When NbW₃Se₂S₆ [Pm] is calculated with rev-vdW-DF2 (remark: doubtful: the cell and its end members may not have kept one structure), the mixing energy relative to NbW₃Se₈ and NbW₃S₈ in the Pm structure is -8.611 meV atom⁻¹.